Computed values

## BiSbSTe<sub>2</sub> (R3m, #160)
r²SCAN+rVV10 results
lowest optical phonon at the zone centre (negative if imaginary): 38.73 cm⁻¹

## Ga<sub>2</sub>Al<sub>2</sub>P<sub>3</sub>Cl<sub>3</sub>, thin (100)-oriented layer, about 10 Å thick, orientation given in the ordered crystal's axes, with nitrogen in place of the outermost phosphorus
LDA results
theoretical band gap: 2.01 eV

## In<sub>2</sub>Ga<sub>3</sub>AlAsP<sub>5</sub> (P1, #1)
GFN1-xTB (tight binding) results
bulk modulus: 70 GPa

## delta′-Ti2N (I41/amd), (100) surface, 6.2 Å film
r2SCAN results
work function: 3.17 eV

## MnCo (P-6m2, #187), (11-20) facet, 8.5 Å thick film
PBEsol results
remark: doubtful
surface energy: 3.84 J/m2

## In<sub>2</sub>Ga<sub>4</sub>Sb<sub>3</sub>As<sub>3</sub> (P3m1, #156), neutral Ga<sub>i</sub> center, 36-atom cell, μ<sub>i</sub> = μ<sub>i</sub>(pure element)
PBE+D3 results
remark: doubtful: it includes the strain energy of another functional's geometry
formation energy: 1.27 eV

## PtNiAl<sub>3</sub>, thin (11-20)-oriented layer, thickness ≈ 8 Å
r2SCAN results
density of states within about 0.2 eV of the Fermi level: 0.322 states/eV per atom

## MoSSe (Imm2, #44), two-dimensional (2D) nanosheet, layer number N = 1
optB88-vdW results
ionization potential: 5.80 eV